According to r2SCAN+D3(BJ)-ATM, AsPSnZn (R3m) (remark: doubtful: the gap is so narrow that the bands may be inverted) has a hole mass (harmonic mean over directions) of 0.128 m_e.
At the OFR2 level, SrSnSeTe (Pmm2) shows a hole mass (harmonic mean over directions) of 0.121 m_e.
At the MS1 level, C3N6Sc2 (C2/m) shows a hole mass (harmonic mean over directions) of 1.284 m_e.
According to DFT-r2SCAN, Ag2InBSe4 (I-4) has a hole mass (harmonic mean over directions) of 0.678 m_e.
According to DFT-r2SCAN, Al2GaInSb4 (Amm2) has a hole mass (harmonic mean over directions) of 0.129 m_e, a shear modulus (Hill average) of 29.56 GPa, a Young's modulus (Hill average) of 74.47 GPa, a Poisson's ratio (Hill average) of 0.260 and a Vickers hardness (empirical estimate) of 4.463 GPa.
At the DFT-PBEsol level, Cd2O4Pt (Pbam) shows a hole mass (harmonic mean over directions) of 1.220 m_e, a shear modulus (Hill average) of 50.85 GPa, a Young's modulus (Hill average) of 137.9 GPa, a Poisson's ratio (Hill average) of 0.356 and a longitudinal speed of sound in a polycrystal of 4.906 km/s.
According to DFT-PBEsol, BaPbTe2 (R-3m) has a hole mass (harmonic mean over directions) of 0.346 m_e, a shear modulus (Hill average) of 19.65 GPa, a Young's modulus (Hill average) of 50.24 GPa, an elastic constant C11 of 61.95 GPa and an elastic constant C12 of 18.39 GPa.
At the DFT (LDA) level, BiLaO6Ra2 (C2/m) (remark: doubtful) shows a hole mass (harmonic mean over directions) of 2.103 m_e.
According to DFT-HSE06, Ba2O4PbSr (P4/mmm) has a hole mass (harmonic mean over directions) of 0.212 m_e.
At the rVV10 level, S2Se4Sn2Zr (P3m1) (remark: doubtful: the gap is so narrow that the bands may be inverted) shows a hole mass (harmonic mean over directions) of 0.288 m_e.
According to r2SCAN+D3(BJ)-ATM, AgNa2O4P (I-42m) has a hole mass (harmonic mean over directions) of 1.712 m_e.
According to DFT-r2SCAN, MgLaNO (P4/mmm) (remark: doubtful) has a hole mass (harmonic mean over directions) of 0.662 m_e.